Co(CH3CH(CH2)NC(CH3)NCH(CH3)CH3) on the Al/Co-terminated CoAl(110) surface
functional: optB88-vdW//rev-vdW-DF2
remark: the same calculation in rev-vdW-DF2 missed its lab check; the program warned about an electronic state
formation energy w.r.t. Co(s) + CH4(g) + NH3(g) + H2(g): 6.33 eV

interstitial O in amorphous InGaZnO4 (cooled at 270 K/ps), at a site where it rests at charge 0 as a peroxide ion, with O bonded to Ga at 1.90 Å, Ga at 2.04 Å, and O bonded to In at 2.31 Å, Zn at 2.31 Å, In at 2.63 Å, Fermi level at the conduction band minimum, against ½O2
functional: DD-PBE0
remark: a learned potential made the glass; not checked against measurements, and a related check on crystals missed; a single hole may be bound too weakly; one site in one model
energy required to form the defect in charge state -1: 0.18 eV

SiH3SiH/HfSi(210) adsorption system (Si-terminated surface, crystal axes chosen so that b < c < a)
functional: rev-vdW-DF2
remark: this method missed its lab check; an adsorbate has partly split
formation energy relative to SiH4(g) and H2(g): -1.31 eV

interstitial H near the a-HfO2/a-InGa3Zn2O8 interface, depth of 6.0 Å in amorphous HfO2 from interface 2, 1 O neighbor(s) in charge state +1, 2 Hf neighbor(s) in charge state -1, EF = E_VBM of a-InGa3Zn2O8, referenced to molecular H2
functional: HSE06
remark: one site in one model; not converged with the cell's size; not checked against measurements
formation energy of the +1 charge state: -3.29 eV

N on O's site in amorphous In-Ga-Zn oxide (In:Ga:Zn = 2:3:1), at an O site originally bonded to Ga at 1.88 Å, Ga at 2.02 Å, Zn at 2.12 Å, In at 2.22 Å, Fermi level at the conduction band minimum, against ½N2 and ½O2
functional: HSE06
remark: a learned potential made the glass; not checked against measurements, and a related check on crystals missed; a single hole may be bound too weakly; one site in one model
energy required to form the defect in charge state 0: 4.84 eV

SiHCl adsorbed on Si-terminated IrSi(011) (axes b < a < c)
functional: r2SCAN+rVV10//rev-vdW-DF2
remark: the same calculation in rev-vdW-DF2 missed its lab check
reaction energy to form it from the gases SiH4, HCl and H2: -2.53 eV

CCHCHCHCC adsorbed on the Mo (321) facet
functional: r2SCAN+rVV10//rev-vdW-DF2
remark: the same calculation in rev-vdW-DF2 missed its lab check
formation energy relative to CH4(g) and H2(g): 5.07 eV

O at an interstitial site in amorphous In-Zn oxide (In:Zn = 1:1 at. ratio), at a site where it rests at charge 0 as a peroxide ion, with O bonded to Zn at 1.97 Å, In at 2.33 Å, In at 2.40 Å, and O bonded to In at 2.17 Å, Zn at 2.35 Å, In at 2.38 Å, Fermi level at the conduction band minimum, against ½O2
functional: HSE06
remark: a learned potential made the glass; not checked against measurements, and a related check on crystals missed; a single hole may be bound too weakly; one site in one model
energy required to form the defect in charge state -1: 0.74 eV